Simulation summary

1. cubic lutetium dihydride: PBE ρ_calc 9.30 g/cm³, decomposition energy ΔE_d (compound minus competing phases) -25 meV per atom, crystal binding energy relative to isolated atoms 3.56 eV atom⁻¹, density of states at the Fermi energy 0.20 per eV per atom; vs experiment: density = 9.22 g/cm³ (fluorite)
2. BiO2 [Fm-3m], (210) surface: PBE E_surf 0.14 J m-2
3. Ta4AsSe [P4mm]: r²SCAN V/N 18.8 Å^3/atom
4. NaHf4Sn2Si [I4/mcm], no spin: r²SCAN ρ_calc 10.08 g/cm³, crystal binding energy relative to isolated atoms 5.15 eV atom⁻¹, density of states at the Fermi energy 0.642 per eV per atom
5. ThLaN2 [R-3m, #166]: PBE V/N 18.0 Å^3/atom
6. CrAgNaO5 [C2/c, #15]: r²SCAN+U ρ_calc 4.12 g/cm³, density of states at the Fermi energy 0.154 per eV per atom
7. GeO2, doped with 10^15.1 cm⁻³ Al, grown at 1100 °C with anion share 0.9 and 10^−0.5 bar of hydrogen, annealed at 1100 °C: VASP (PBEsol with hybrid band edges) (remark: hydrogen from H2 or its compound with the anion, whichever gives it the lower chemical potential) acceptor binding energy 0.313 eV
8. ZnTe grown in a hydrogen ambient (10^−1 bar, 250 °C, anion share 0.23) with P at a doping level of 10^18.2 cm⁻³ and given a post-growth anneal at 250 °C: our DFT code (r²SCAN) log10 p (cm^-3) 18.05, dopant supersaturation -0.153 eV